First-principles data

Calculations on La5NiPb3 (P6_3/mcm) with r2SCAN yield a magnetisation μ0M of 0.030 T and a spin polarization at the Fermi level of 42 %. Calculations on Ba2MnNpS6 (C2/m) with r2SCAN yield a magnetisation μ0M of 0.28 T.